r2SCAN gives Ru2TaAl (P4/mmm, No. 123) a closest Ru–Al contact distance of 2.66 Å and a closest Ru–Ta contact distance of 2.66 Å.
r2SCAN+rVV10 gives BaYCuTe3 (P2_1/m, No. 11) a closest Cu–Te contact distance of 2.65 Å, a closest Y–Te contact distance of 3.01 Å and a closest Ba–Te contact distance of 3.45 Å.
r2SCAN predicts that Rh5Ga2Ge (Pbam, No. 55) has a closest Rh–Ge contact distance of 2.42 Å and a closest Rh–Ga contact distance of 2.50 Å.
r2SCAN+rVV10 gives SnHPO4 (P2_1/c, No. 14) a closest H–O contact distance of 1.01 Å, a closest P–O contact distance of 1.52 Å and a closest Sn–O contact distance of 2.16 Å.
r2SCAN+U gives AgHgNiF6 (C2/c, No. 15) a closest Ni–F contact distance of 1.99 Å, a closest Ag–F contact distance of 2.12 Å and a closest Hg–F contact distance of 2.13 Å.
r2SCAN predicts that LiAm3TaO6 (R-3c, No. 167) has a closest Ta–O contact distance of 2.01 Å, a closest Li–O contact distance of 2.28 Å and a closest Am–O contact distance of 2.41 Å.
r2SCAN predicts that Y4RuAg (F-43m, No. 216) has a closest Y–Ru contact distance of 2.75 Å, an Ag–Ag nearest-neighbor distance of 3.08 Å and a closest Y–Ag contact distance of 3.25 Å.
r2SCAN+U predicts that CsCo(SO4)2 (P-1, No. 2) has a closest S–O contact distance of 1.45 Å, a closest Co–O contact distance of 1.92 Å and a closest Cs–O contact distance of 3.09 Å.
r2SCAN gives Y7Ni3 (P6_3mc, No. 186) a closest Y–Ni contact distance of 2.76 Å.
r2SCAN+rVV10 gives Ba3Au4Sb4 (Immm) an Au–Au nearest-neighbor distance of 2.72 Å, a closest Au–Sb contact distance of 2.72 Å, a closest Ba–Au contact distance of 3.63 Å and a closest Ba–Sb contact distance of 3.63 Å.
r2SCAN gives YAuGa (P-6m2, No. 187) a closest Au–Ga contact distance of 2.61 Å, a closest Y–Ga contact distance of 3.02 Å and a closest Y–Au contact distance of 3.11 Å.
r2SCAN+U gives SrCa7Mn6Cr2O23 (P1) a closest Cr–O contact distance of 1.70 Å, a closest Mn–O contact distance of 1.87 Å, a closest Ca–O contact distance of 2.28 Å and a closest Sr–O contact distance of 2.42 Å.
r2SCAN predicts that NaSrAmWO6 (Cm) has a closest W–O contact distance of 1.88 Å, a closest Na–O contact distance of 2.26 Å, a closest Am–O contact distance of 2.34 Å and a closest Sr–O contact distance of 2.43 Å.
r2SCAN gives BaScGa (P4/nmm) a closest Sc–Ga contact distance of 2.83 Å and a closest Ba–Ga contact distance of 3.43 Å.
r2SCAN+rVV10 gives AgAl2Te3I (Cm, No. 8) a closest Al–I contact distance of 2.55 Å, a closest Al–Te contact distance of 2.60 Å and a closest Ag–Te contact distance of 2.72 Å.
r2SCAN gives Sr3Ni4Ge4 (Immm, No. 71) a closest Ni–Ge contact distance of 2.38 Å and a closest Sr–Ni contact distance of 3.15 Å.